DFT results

Fe on In's site near the interface of amorphous HfO2 on amorphous In3GaZn2O8, 0.7 Å into the amorphous In3GaZn2O8 from interface 2, at a site bonded to 6 O; HISS (remark: one site in one model; shallow levels aren't counted; includes a wider rearrangement of the stack); most stable defect charge state with the Fermi energy at the amorphous In₃GaZn₂O₈ valence-band edge 2 e; thermodynamically stable charge state for E_F at the a-In₃GaZn₂O₈ CBM -1 e